Task: estimate the MACE-MPA-0 (machine-learned potential) result for S substituting for O (site 3 of 4) in Ag2CuAsO4 (P1) (1 in 16).
Answer: energy of substitution 1.4 eV

Task: estimate the rev-vdW-DF2 result for a 2D form of Mo3S2Se3Te (Cm, no. 8) (1-layer-thick film) (remark: doubtful).
Answer: electron affinity χ 3.7 eV